First-principles data

Mn2SbAs (space group P-3m1, no. 164) by r2SCAN meta-GGA → largest atomic moment 3.88 μB, magnetisation 1.11 T, size of the spin polarisation at Fermi level 9 %, lead of parallel spins over the best other order 22 meV per magnetic atom
strontium lanthanum iron oxide (SrLaFe2O6) (space group P321, no. 150) by r2SCAN+U → largest atomic moment 3.88 μB, magnetisation 0.56 T, size of the spin polarisation at Fermi level 100 %, lead of parallel spins over the best other order -36 meV per magnetic atom
Ca3EuN2H2 (space group R3m, no. 160) by r2SCAN meta-GGA (remark: the magnetic order is undecided) → largest atomic moment 6.60 μB, magnetisation 0.62 T, lead of parallel spins over the best other order 0.0 meV per magnetic atom
AgCrPS5 (space group C2/m) by r2SCAN+rVV10 → largest atomic moment 2.42 μB, magnetisation 0.14 T, size of the spin polarisation at Fermi level 100 %, lead of parallel spins over the best other order 9 meV per magnetic atom
magnesium nickel manganese oxide (Mg5Ni3Mn4O7) (space group P4/mmm, no. 123) by r2SCAN meta-GGA (remark: the magnetic order is undecided) → largest atomic moment 3.93 μB, magnetisation 1.17 T, size of the spin polarisation at Fermi level 3 %, lead of parallel spins over the best other order 0.0 meV per magnetic atom
cesium cobalt oxide (Cs2Co2O5) (space group R-3m, no. 166) by r2SCAN+U → largest atomic moment 2.78 μB, magnetisation 0.00 T, lead of parallel spins over the best other order -534 meV per magnetic atom
MnFeSi (space group P-62m) by r2SCAN meta-GGA → largest atomic moment 3.16 μB, magnetisation 1.60 T, size of the spin polarisation at Fermi level 55 %, lead of parallel spins over the best other order 101 meV per magnetic atom
Gd-Rh-Pd-Sn compound GdRhPdSn (space group F-43m, no. 216) by DFT (PBE) → largest atomic moment 6.95 μB, magnetisation 0.00 T, size of the spin polarisation at Fermi level 0.0 %, lead of parallel spins over the best other order -3 meV per magnetic atom
Li2FeO3 (space group C2/m) by r2SCAN+U → largest atomic moment 3.24 μB, magnetisation 0.00 T, lead of parallel spins over the best other order -59.3 meV per magnetic atom
uranium neptunium chloride (UNpCl8) (space group I-4, no. 82) by r2SCAN+U → largest atomic moment 2.90 μB, magnetisation 0.23 T, lead of parallel spins over the best other order 1 meV per magnetic atom
Mn2Ge3O8 (space group C2/m, no. 12) by r2SCAN+U+rVV10 → largest atomic moment 4.18 μB, magnetisation 0.00 T, lead of parallel spins over the best other order -3 meV per magnetic atom
sodium manganese germanide (NaMn2Ge2) (space group I4/mmm, no. 139) by r2SCAN meta-GGA → largest atomic moment 3.75 μB, magnetisation 0.00 T, size of the spin polarisation at Fermi level 0.0 %, lead of parallel spins over the best other order -165 meV per magnetic atom
strontium manganese germanide (SrMnGe3) (space group P63/mmc, no. 194) by DFT (PBE) → largest atomic moment 2.41 μB, magnetisation 0.26 T, size of the spin polarisation at Fermi level 20 %, lead of parallel spins over the best other order 41 meV per magnetic atom
Re6Co6Be (space group R-3m) by r2SCAN meta-GGA → largest atomic moment 1.77 μB, magnetisation 0.80 T, size of the spin polarisation at Fermi level 40 %, lead of parallel spins over the best other order 6 meV per magnetic atom
protactinium rhodium phosphide (PaRhP) (space group P63/mmc, no. 194) by r2SCAN+rVV10 → largest atomic moment 0.29 μB, magnetisation 0.00 T, size of the spin polarisation at Fermi level 0.0 %, lead of parallel spins over the best other order -6.3 meV per magnetic atom
scandium technetium oxide (Sc2TcO5) (space group Cmcm, no. 63) by r2SCAN meta-GGA → largest atomic moment 1.58 μB, magnetisation 0.00 T, lead of parallel spins over the best other order -5 meV per magnetic atom